Calculated properties

Q: What does PBEsol give for a (001) film of Y5GeTe4 (about 9 Å thick, with Sc for the outermost Y)?
A: The computed band gap is 0.0 eV.

Task: estimate the PBEsol+DMFT result for the (100) surface of LaMnRuP2 [I-4m2] (10.0 Å film).
Answer: largest lasting moment of a d shell in the paramagnet 2.501 μB and largest instantaneous moment of a d shell 2.892 μB

Task: estimate the mBEEF result for a neutral O vacancy (next to 1 Li) in LiYMo3O8 [P3m1] (26-atom cell).
Answer: computed widest gap near the Fermi level 0.943 eV and computed gap between filled and empty levels 0.943 eV

Q: What does WC give for La at the Ba position in Ba2Ag3Sn5 [C222] (substituted fraction x = 1/6)?
A: The density of states within about 0.4 eV of the Fermi level is 0.405 states/eV per atom.

Q: What does PBEsol give for a (001) film of Au3Ag4 (about 12 Å thick)?
A: The work function is 4.6 eV.

Task: estimate the OFR2 result for UH2O4 [Cmce].
Answer: computed widest gap near the Fermi level 1.828 eV and computed gap between filled and empty levels 1.828 eV

Q: What does PBEsol give for a neutral Nb vacancy (next to 4 C) in Nb3AlC2N2 [P3m1] (32-atom cell, chemical potentials of the pure elements)?
A: The formation energy is 3.8 eV.

Task: estimate the HSE06 result for the ordered Ta0.8Nb0.2C (001) surface [I4/m] (d_slab = 8.9 Å).
Answer: work function 3.4 eV

Q: What does r2SCAN+rVV10 give for the ScIrGa (100) surface [Pnma] (d_slab = 12.6 Å) (remark: doubtful: it includes the strain energy of another functional's geometry)?
A: The surface energy is 1.8 J/m².

Q: What does HLE17 give for Al substituting for Cr in rock-salt CrN [Fm-3m] (12.5% Al) (remark: not the ground state)?
A: The density of states within about 0.4 eV of the Fermi level is 0.180 states/eV per atom, the spin polarisation near the Fermi level is 88.17 %, the net spin moment of the cell is 20.99 μB and the largest spin moment on one atom is 3.064 μB.

Q: What does LDA give for LiCeCu2P2 [P-3m1]?
A: The computed band gap is 0.0 eV.

Q: What does HSE06 give for a neutral Pd vacancy in La2PdAgGe2 [P-6m2] (24-atom cell, chemical potentials of the pure elements) (remark: doubtful: it includes the strain energy of another functional's geometry)?
A: The formation energy is 2.0 eV.